1. barium pyroborate [#14]: r2SCAN meta-GGA formation energy -2.97 eV atom⁻¹
2. Sr$_{2}$TmRuO$_{6}$ [#14], for T = 600 K: r2SCAN meta-GGA median heat-carrier MFP 9.2 nm, median group velocity of heat-carrying phonons 2.7 km/s, median phonon scattering time for heat-carrying modes 3.2 ps
3. ordered Mg$_{0.5}$Zn$_{0.5}$F$_{2}$ [#30], for T = 300 K: r2SCAN meta-GGA cubic-to-harmonic force ratio in percent at classical thermal displacements 21, percentage of the inverse lifetime of heat-carrying phonons due to four-phonon collisions 6, percentage contribution of tunneling to thermal conductivity 9
4. SrCrF5 [C2/c]: r2SCAN+U and HSE06 band center of the strongest IR absorption 568 cm⁻¹, maximum IR mode intensity 686 km/mol, total IR intensity 2155 km/mol, wavenumber of the highest-lying longitudinal polar phonon 692 cm⁻¹
5. β-Sr2SiO4 [P21/c], electrons: r2SCAN with spin–orbit coupling maximum S²σ/τ at 300 K 2.7 ×10¹⁰ W/(m K² s), maximum S²σ/τ at 600 K 7.5 ×10¹⁰ W/(m K² s), maximum S²σ/τ at 900 K 13 ×10¹⁰ W/(m K² s)
6. Ca$_{3}$Bi$_{2}$Te$_{6}$ [#166], for T = 300 K: r2SCAN+rVV10 median heat-carrier MFP 27 nm, median group velocity of heat-carrying phonons 1.4 km/s, median phonon scattering time for heat-carrying modes 18 ps
7. RhTeCl [#12], for T = 600 K: r2SCAN+rVV10 intragrain lattice thermal conductivity along a for a grain size of 100 nm 1.1 W m⁻¹ K⁻¹, intragranular κ$_{lat}$ along the b axis (grain size 100 nm) 6.0 W m⁻¹ K⁻¹, grain-interior phonon thermal conductivity parallel to c at 100 nm grain size 3.5 W m⁻¹ K⁻¹
8. 6H-Ba$_{3}$NiRu$_{2}$O$_{9}$, for T = 300 K: r2SCAN+U intragrain lattice thermal conductivity along a for a grain size of 100 nm 2.9 W m⁻¹ K⁻¹, intragranular κ$_{lat}$ along the b axis (grain size 100 nm) 2.9 W m⁻¹ K⁻¹, grain-interior phonon thermal conductivity parallel to c at 100 nm grain size 2.6 W m⁻¹ K⁻¹